| crystal | case | functional | remark | BE(Ta 4f7/2) relative to the Fermi edge with single-line experimental calibration [eV] | Ta 4f7/2 binding energy shift relative to the substrate peak [eV] | Ta 4f7/2 initial-state shift vs. the substrate line [eV] | relaxation contribution to the Ta 4f7/2 chemical shift with respect to the substrate peak [eV] |
|---|---|---|---|---|---|---|---|
| bare Ta(110) | surface Ta atom (bonded to H and 10 Ta, and to B of the adsorbate; level with the adsorbate-free surface's top heavy atom; one of 2 alike) beside reacted B2H6 (split into 2 × BH2 (on Ta) and 2 × H (on Ta)), coverage 0.81 per nm² | r2SCAN ΔSCF on r2SCAN+rVV10 geometries | its lab check passed, but had no case like this; other products may be lower | 21.89 | 0.32 | 0.35 | -0.03 |